Simulation summary

When Ag2InGaS4 (I-4) is calculated with r²SCAN, the magnetization M is 0.0 μ_B/atom. When GePr5Si2 (I4/mcm) is calculated with PBEsol, the enthalpy of formation is -0.7 eV/atom. We ran r²SCAN on the (40-1) surface of Zn2Sn2AsP3 (C2) and found that its γ_surf is 0.8 J/m^2. We ran Meep, on r²SCAN with the gap of HSE06 on SrZnO2 (strontium zinc oxide) (Pnma) and found that its efficiency of one zone of a flat lens at a wavelength of 365 nm is 55.4 %. When CuSe7SnY3 (P63) is calculated with r²SCAN+rVV10, the B0 is 57 GPa. When the Tc2TiV(311) surface (Fm-3m) is calculated with r²SCAN, the vacuum work function is 3.8 eV. When Sc3CAs (Cmcm) is calculated with r²SCAN+rVV10, the mass per unit volume is 4.29 g/cm^3, the E_hull (compound itself excluded from the hull) is -27 meV atom⁻¹, the cohesive energy Ec is 5.72 eV/atom and the Fermi-level density of states is 0.52 per eV per atom. We ran r²SCAN on the MoN2Y(-221) surface (P-1) and found that its γ_surf is 1.1 J/m^2. When ThGeO4 (thorium germanate) (I41/amd) (start: r²SCAN, carriers: electrons) is calculated with G₀W₀@r²SCAN, with spin-orbit coupling where it matters, at 300 K, the G0W0 electron density-of-states effective mass is 0.31 m_e. We ran optB86b-vdW on 1T-palladium diselenide (P-3m1) and found that its magnetization M is 0.0 μ_B/atom. We ran r²SCAN+rVV10 on HgMg2S2Se (Cmc21) and found that its largest principal value of the r2SCAN BTE lattice thermal conductivity tensor at 300 K is 2.38 W/mK. We ran r²SCAN+rVV10 on HgMgTe2 (R3m) and found that its shear modulus G is 13 GPa and its Young's modulus (Y) is 35 GPa. We ran r²SCAN+rVV10 on S2TeY2 (Immm) and found that its enthalpy of formation is -2.2 eV/atom. When InSbTe3 (R3m) is calculated with r²SCAN+rVV10, the frequency of the lowest Γ-point optical mode is 10 1/cm and the maximum zone-center phonon frequency with LO-TO splitting is 205 1/cm. When GaMg2Pd2 (Immm) is calculated with r²SCAN, the root mean square Fermi velocity is 9.46 10⁵ m/s, the plasma frequency along the a axis is 8.50 eV, the b-axis plasma frequency is 4.82 eV and the unscreened plasma frequency along c is 6.30 eV. We ran r²SCAN+U on FeTiO3 (ferrous titanate) (Cc) and found that its site magnetic moment (max.) is 3.40 Bohr magnetons, its magnetization is 0.00 T and its energetic preference for ferromagnetism over the lowest-lying alternative ordering is -23 meV per magnetic atom. Experiment gives FeTiO3 (R-3) an ordered moment of 4 μB (for Fe, approximate, neutron diffraction). We ran r²SCAN, of the electrons alone, at long wavelengths on Ba2Hf7O16 (R-3) and found that its birefringence δ is 0.043 and its refraction index is 2.087. When ScSb3S6 (R-3) is calculated with HSE06 (remark: with a gap too narrow to bar tunnelling), the n-MOSFET drain-induced barrier lowering is 192 mV/V and the subthreshold swing (SS) of the n-channel transistor is 89 mV per decade. We ran r²SCAN on AuO2Sc (R-3m) and found that its shear modulus G is 44 GPa and its Young's modulus (Y) is 121 GPa. We ran r²SCAN on CoOs (Pmma) and found that its site magnetic moment (max.) is 1.40 Bohr magnetons, its magnetization is 0.00 T, its absolute DOS spin polarization at EF is 0.00 % and its energetic preference for ferromagnetism over the lowest-lying alternative ordering is -7 meV per magnetic atom. We ran G₀W₀@r²SCAN on Hf4N3Zn (P63/mmc) and found that its G0W0 quasiparticle lifetime of electrons 2 eV above the Fermi level is 7.9 fs, its λ_IMFP of electrons at an energy of 2 eV (G0W0) is 4.0 nm, its λ_IMFP of electrons at an energy of 5 eV (G0W0) is 0.8 nm, its hot-hole lifetime at 2 eV (G0W0) is 4.2 fs and its hole IMFP at 2 eV (G0W0) is 1.7 nm. When Cd2Ge2AsP3 (C2) is calculated with r²SCAN+rVV10, the largest principal value of the r2SCAN BTE lattice thermal conductivity tensor at 300 K is 10.91 W/mK and the isotope effect P = κ_pure/κ_nat − 1 on the lattice thermal conductivity at 300 K in vdW-corrected r2SCAN is 2.47 %. We ran r²SCAN+rVV10 on BaCdBi2 (I4/mmm) and found that its B0 is 37 GPa. When CN4Ti5 (R-3m) is calculated with r²SCAN, the B0 is 289 GPa.